r²SCAN on HSE06 geometries predicts that Mg on Ga's site next to Zn on Ga's site in wurtzite GaN (P63mc) (charge 0, spin 1, about Cs symmetry, nucleus: Ga with 4 N at 1.93 to 1.95 Å, 3.76 Å from the atom with the most spin, mean of 2 alike) (remark: probably depends on the cell's size) has a ⁶⁹Ga quadrupole coupling constant of -5.60 MHz and an atomic spin population (Voronoi partitioning) of -0.002 electrons. PBEsol on HSE06 geometries gives Hf on Ga's site next to Li on Ga's site in β-Ga2O3 (C2/m) (charge 0, spin 1/2, on the Ga site with 6 O at a mean 2.00 Å and the Ga site with 6 O at a mean 2.00 Å, about C1 symmetry, nucleus: Ga with 6 O at 1.93 to 2.06 Å, 2.06 Å from the atom with the most spin) a ⁶⁹Ga quadrupole coupling constant of 13.8 MHz and an atomic spin population (Voronoi partitioning) of -0.005 electrons.